Computed values

| Crystal | Symmetry | Case | Method | Remark | Result |
|---|---|---|---|---|---|
| (10-10) anti-CdI2-type tantalum hemicarbide surface | - | 10.7 Å film | PBE | - | density of states within about 0.2 eV of the Fermi level 0.669 states/eV per atom |
| hcp technetium | - | - | revPBE | - | density of states within about 0.2 eV of the Fermi level 1.003 states/eV per atom |
| zirconium monochloride (ZrCl) | R-3m | two-dimensional structure, 1 layer | PBE+D3(BJ) | doubtful | density of states within about 0.2 eV of the Fermi level 0.239 states/eV per atom |
| NbWS₄ | Pm | two-dimensional structure, 4 layers | PBE+D3(BJ) | - | density of states within about 0.2 eV of the Fermi level 0.475 states/eV per atom |
| (100) CaNiZnP₂ surface | I-4m2 | 3.9 Å film | PBE+rVV10L | - | density of states within about 0.2 eV of the Fermi level 0.681 states/eV per atom |
| CSi₃ | Fmm2 | - | PBE | - | density of states within about 0.2 eV of the Fermi level 0.114 states/eV per atom |
| TaNbRu2 | P4/mmm | (110) surface, 8.5 Å film | PBE | - | density of states within about 0.2 eV of the Fermi level 0.980 states/eV per atom |
| (101) Na₂Au surface | I4/mcm | 11.0 Å film | PBEsol | - | density of states within about 0.2 eV of the Fermi level 0.311 states/eV per atom |
| (010) WMoSi₄ surface | Cmmm | 11.7 Å film | r2SCAN+rVV10 | - | density of states within about 0.2 eV of the Fermi level 0.283 states/eV per atom |
| (010) CoCuGeSi surface | Pmn2₁ | 16.9 Å film | PBE | - | density of states within about 0.2 eV of the Fermi level 0.478 states/eV per atom |
| (10-10) PtTe surface | P6₃/mmc | 11.0 Å film | r²SCAN | doubtful | density of states within about 0.2 eV of the Fermi level 0.479 states/eV per atom |
| calcium (Ca) | - | slab cut parallel to the (110) plane, about 14 Å thick | AM05 | - | density of states within about 0.2 eV of the Fermi level 1.375 states/eV per atom |
| Ge₇C | Cm | - | PBEsol | - | density of states within about 0.2 eV of the Fermi level 0.079 states/eV per atom |
| TaCo2Al | P4/mmm | (110) surface, 5.9 Å film | PBEsol | - | density of states within about 0.2 eV of the Fermi level 0.770 states/eV per atom |
| lithium iron arsenide (LiFeAs) | P4/nmm | (100) surface, 7.6 Å film | PBEsol | - | density of states within about 0.2 eV of the Fermi level 0.710 states/eV per atom; spin polarisation near the Fermi level -30.81 %; largest spin moment on one atom 2.123 μB |
| karelianite (vanadium(III) oxide) | - | (0001) surface, 9.6 Å film | PBE | - | density of states within about 0.2 eV of the Fermi level 0.519 states/eV per atom; spin polarisation near the Fermi level 79.41 %; largest spin moment on one atom 1.779 μB |